First-principles data

rocksalt BaO with 4 Ba replaced by Ca in a supercell of 16 formula units, one quasi-random cell, stress-free by r²SCAN+rVV10 (remark: not checked against measurements) → formation energy with respect to 0.75 rocksalt BaO + 0.25 rocksalt CaO 149.4 meV per formula unit